crystal; symmetry; theory; computed band gap Eg [eV]
Ga3AlPN3; Pm, #6; DFT-PBEsol; 0.0